Simulation summary

We ran DFT-r2SCAN on the rhombohedral Ir$_2$Ni$_2$BaRb$_3$O$_{12}$ (10-14) surface (R3m) and found that its specific surface energy is 0.55 J/m^2. We ran DFT-r2SCAN on the cubic SiO$_2$ (111) surface (I-43m) (remark: may be polar) and found that its specific surface energy is 1.15 J/m^2. Experiment gives SiO2 (amorphous) a mean surface energy of 0.26 J/m² (siloxane (Si-O-Si) surface). When the cubic Laves phase Fe$_2$Sc (210) surface is calculated with DFT-r2SCAN, the specific surface energy is 2.12 J/m^2. We ran DFT-r2SCAN on the (211) face of tetragonal La$_2$CoN$_2$ (lanthanum cobalt nitride) (I4/mmm) and found that its specific surface energy is 1.06 J/m^2. We ran DFT-r2SCAN on the (110) surface of BaB5O4 (Pmn21) and found that its specific surface energy is 1.53 J/m^2. When the (112) surface of NbV2Si (P42/mmc) is calculated with DFT-r2SCAN, the specific surface energy is 2.16 J/m^2. When the monoclinic intermetallic Cs$_2$Ba$_3$Bi$_4$ (010) surface (P2$_1$/c) is calculated with r2SCAN+rVV10, the specific surface energy is 0.45 J/m^2. We ran DFT-r2SCAN on the tetragonal intermetallic Cs$_3$AuSn$_4$ (221) surface (P-4m2) (remark: perhaps lowered by a distortion) and found that its specific surface energy is 0.24 J/m^2. We ran DFT-r2SCAN on the (01-12) surface of Fe3RhGe4 (R3) and found that its specific surface energy is 1.03 J/m^2. We ran DFT-r2SCAN on the (213) face of tetragonal TlAgS$_2$ (thallium silver sulfide) (I-4m2) and found that its specific surface energy is 0.21 J/m^2. We ran r2SCAN+rVV10 on the (111) face of monoclinic CdSnSb$_2$ (cadmium tin antimonide) (P2$_1$/c) (remark: perhaps lowered by a distortion) and found that its specific surface energy is 0.36 J/m^2. When the (11-20) face of rhombohedral Fe$_6$UO$_{12}$ (iron uranium oxide) (R-3) is calculated with DFT-r2SCAN, the specific surface energy is 0.82 J/m^2. When the (11-20) face of hexagonal HfMnSi (hafnium manganese silicide) (P-62m) is calculated with DFT-r2SCAN, the specific surface energy is 2.18 J/m^2. When the (01-11) surface of berlinite (AlPO4) (P3121) is calculated with DFT-r2SCAN, the specific surface energy is 1.20 J/m^2. We ran DFT-PBEsol on the (01-13) face of trigonal NbCr$_2$C$_2$ (niobium chromium carbide) (P-3m1) (non-spin-polarized) and found that its specific surface energy is 2.79 J/m^2. We ran DFT-r2SCAN on the (10-17) surface of AcNi2Ge (R-3m) (no spin) and found that its specific surface energy is 1.21 J/m^2.